Computed values

* Sr3Pd2Zn (Pnma): r2SCAN meta-GGA average Bader volume per Sr atom 23.0 Å^3, average Bader volume per Pd atom 40.4 Å^3, average Bader volume per Zn atom 23.5 Å^3
* Co₇Ga₃ (C2/m): r2SCAN meta-GGA (remark: metallic, and in good metals electrons carry most of the heat) bulk/shear modulus ratio 2.06, longitudinal speed of sound 5.82 km s⁻¹, transverse speed of sound 3.16 km s⁻¹, mean sound speed 3.52 km s⁻¹, Debye temp. 464 K, minimum lattice thermal conductivity κ_min 1.3 W m-1 K-1
* KSmTe₂ (R3̄m): r2SCAN+rVV10 K 3p orbital occupancy per atom 6.0, DOS-weighted average of E − E_VBM over occupied K 3p states -13.70 eV, Sm 5d orbital occupancy per atom 1.9, Te 5s orbital occupancy per atom 1.7, DOS-weighted average of E − E_VBM over occupied Te 5s states -10.05 eV, Te 5p orbital occupancy per atom 4.8
* Y2ZnMnO6 (P21/c): r2SCAN+U shifted to the HSE06 gap static refractive index n(0) 2.21, clamped-ion dielectric permittivity ε(∞) 4.88, n(589 nm) 2.29, optical birefringence (λ → ∞) 0.045, Δn at 589 nm 0.052, Abbe no. 19
* Ba₂MgAu₃As₄ (P4̄m2): r2SCAN meta-GGA ε2^inter(3 eV) 12, ε2^inter(5 eV) 7.4
* Ru₃Rh (Pmmn), recoil-free γ-ray resonance absorption by ruthenium-99: r2SCAN meta-GGA mean isomer shift δ with respect to metallic ruthenium -0.01 mm/s
* CON₆ (Pnma): r2SCAN+rVV10 E_form 0.31 eV/atom
* BaRhZn₂Ga (P4/mmm): r2SCAN meta-GGA electric field gradient (EFG) Vzz at barium nuclei 0.01 ×10²¹ V/m², electric field gradient (EFG) Vzz at rhodium nuclei 1.49 ×10²¹ V/m², quadrupole asymmetry parameter for rhodium 0.00, electric field gradient (EFG) Vzz at zinc nuclei -13.8 ×10²¹ V/m², quadrupole asymmetry parameter for zinc 0.08, magnitude of the Zn quadrupole coupling constant 40.7 MHz
* Bi₂NiTcO₆ (P2₁/c): r2SCAN+U electron DOS effective mass 0.48 m_0, conduction band effective density of states Nc at 300 K 8.3e+18 cm⁻³, energy separation to the next conduction band of the same spin 0.13 eV, E_CBM(opposite spin) − E_CBM 0.73 eV, effective mass (holes) 1.9 m_0, hole DOS effective mass 2.4 m_0
* La₂PdPt (Amm2): r2SCAN meta-GGA (remark: metallic, and in good metals electrons carry most of the heat) electron thermal conductivity ke at 300 K (WF law) 34 W m-1 K-1, bulk/shear modulus ratio 3.93, longitudinal speed of sound 3.36 km s⁻¹, transverse speed of sound 1.47 km s⁻¹, mean sound speed 1.66 km s⁻¹, Debye temp. 168 K, minimum lattice thermal conductivity κ_min 0.41 W m-1 K-1
* C24H20O10S2 (P-1): r2SCAN+rVV10 electron effective mass at 8° from the normal to the ac plane 4.1 m_0, electron effective mass at 10° from [101̄] 9.9 m_0
* Na3Co5O10 (Cm): HSE06 hybrid DFT computed band-gap energy 2.71 eV